compound  symmetry  case  functional  remark  result
rhombohedral bismuth(11-20) surface  R-3m  4.6-Å-thick slab  PBEsol+D3(BJ)  -  D(E) averaged from about 0.2 eV below to about 0.2 eV above EF 0.344 states/eV per atom
hcp thallium(11-20) surface  -  6.9-Å-thick slab  DFT-PBEsol  doubtful  D(E) averaged from about 0.2 eV below to about 0.2 eV above EF 0.438 states/eV per atom
C1 N4 Ti4 V1(001) surface  Immm  7.4-Å-thick slab  DFT-PBE  -  D(E) averaged from about 0.2 eV below to about 0.2 eV above EF 0.597 states/eV per atom
Ag2 As2 Ba1(100) surface  I4/mmm  9.0-Å-thick slab  DFT-PBEsol  -  D(E) averaged from about 0.2 eV below to about 0.2 eV above EF 0.236 states/eV per atom
manganese selenide (MnSe)  Fm-3m  -  DFT-PBE  not the ground state  D(E) averaged from about 0.2 eV below to about 0.2 eV above EF 0.522 states/eV per atom; average vF 5.428 10⁵ m/s; electron spin polarization in an energy window around EF -15.53 %; largest single-site spin moment (m_max) 4.338 μ_B
aluminum (Al)  Fm-3m  -  DFT-r2SCAN  -  D(E) averaged from about 0.2 eV below to about 0.2 eV above EF 0.349 states/eV per atom; average vF 15.40 10⁵ m/s
C1 Hf4 N1  Cmmm  -  DFT-PBEsol  -  D(E) averaged from about 0.2 eV below to about 0.2 eV above EF 0.463 states/eV per atom
Pd1 Si2 Ti1(100) surface  Pmn2_1  7.8-Å-thick slab  WC  -  D(E) averaged from about 0.2 eV below to about 0.2 eV above EF 0.464 states/eV per atom
B20 manganese monogermanide(001) surface  -  4.8-Å-thick slab  DFT-r2SCAN  -  D(E) averaged from about 0.2 eV below to about 0.2 eV above EF 0.528 states/eV per atom; electron spin polarization in an energy window around EF -26.98 %; largest single-site spin moment (m_max) 3.474 μ_B
tantalum nitride (TaN)  P-6m2  (11-20) face, 7.3-Å-thick slab  LDA (VWN)  -  D(E) averaged from about 0.2 eV below to about 0.2 eV above EF 0.533 states/eV per atom
Br1 Ca1 P1 Sr1  -  (110)-cut slab, around 9 Å in thickness, indices relative to the ordered structure's axes, outermost Ca exchanged for Cd  DFT-PBEsol  -  D(E) averaged from about 0.2 eV below to about 0.2 eV above EF 0.347 states/eV per atom
PtTe2  P-3m1  (11-20) surface, 4.1 Å film  DFT-PBEsol  doubtful  D(E) averaged from about 0.2 eV below to about 0.2 eV above EF 0.552 states/eV per atom
Ge1 Si1 Ti2(010) surface  C2/m  5.4-Å-thick slab  DFT (LDA)  -  D(E) averaged from about 0.2 eV below to about 0.2 eV above EF 0.970 states/eV per atom
Ge2 Si2 Ta1 Ti1(100) surface  C2  4.3-Å-thick slab  WC  -  D(E) averaged from about 0.2 eV below to about 0.2 eV above EF 0.434 states/eV per atom
B1 Ga1 N1 Sb1  R3m  -  DFT-PBEsol  -  D(E) averaged from about 0.2 eV below to about 0.2 eV above EF 0.140 states/eV per atom
fcc platinum(001) surface  -  13.7-Å-thick slab  DFT-PBE  -  D(E) averaged from about 0.2 eV below to about 0.2 eV above EF 1.873 states/eV per atom
Fe1 Ni1(001) surface  Cccm  6.2-Å-thick slab  DFT-PBE  -  D(E) averaged from about 0.2 eV below to about 0.2 eV above EF 1.050 states/eV per atom; electron spin polarization in an energy window around EF -62.93 %; largest single-site spin moment (m_max) 2.932 μ_B
Ge1 Pd2 Si1(010) surface  Pmn2_1  11.6-Å-thick slab  DFT-PBEsol  -  D(E) averaged from about 0.2 eV below to about 0.2 eV above EF 0.471 states/eV per atom
hcp silver(10-10) surface  P6_3/mmc  9.9-Å-thick slab  revPBE  -  D(E) averaged from about 0.2 eV below to about 0.2 eV above EF 0.282 states/eV per atom
C1 N2 V1 W2(010) surface  Amm2  8.5-Å-thick slab  r²SCAN+rVV10  -  D(E) averaged from about 0.2 eV below to about 0.2 eV above EF 0.433 states/eV per atom
Ag1 Al1 Cu1(100) surface  Imm2  9.1-Å-thick slab  DFT-PBEsol  -  D(E) averaged from about 0.2 eV below to about 0.2 eV above EF 0.407 states/eV per atom
C3 Ga3 In1(11-20) surface  P-6m2  6.9-Å-thick slab  DFT-PBEsol  -  D(E) averaged from about 0.2 eV below to about 0.2 eV above EF 0.266 states/eV per atom
silicon carbide (SiC)  P6_3/mmc  (10-10) face, 5.0-Å-thick slab  DFT (LDA)  -  D(E) averaged from about 0.2 eV below to about 0.2 eV above EF 0.173 states/eV per atom
Co2 Mo1 Ta1(110) surface  Pmmm  6.5-Å-thick slab  DFT-r2SCAN  -  D(E) averaged from about 0.2 eV below to about 0.2 eV above EF 1.171 states/eV per atom